When Pt on Zr's site in monoclinic ZrO2 (P21/c) (charge +2, spin 1, about C1 symmetry, nucleus: Zr with 7 O at 2.06 to 2.26 Å, 4.33 Å from the atom with the most spin) is calculated with DD-PBE0 on HSE06 geometries (remark: not checked against measurements; a lower, rearranged state exists), the quadrupole coupling eQVzz/h of ⁹¹Zr is -28.7 MHz. We ran PBEsol on HSE06 geometries on Ga on Hf's site next to Ti on Hf's site in HfZrO4 (Pc) (polar orthorhombic phase, Hf and Zr in alternate (001) planes, charge 0, spin 1/2, about C1 symmetry, nucleus: Zr with 7 O at 2.03 to 2.29 Å, 3.53 Å from the atom with the most spin) (remark: not checked against measurements; a lower, rearranged state exists) and found that its quadrupole coupling eQVzz/h of ⁹¹Zr is -27.9 MHz.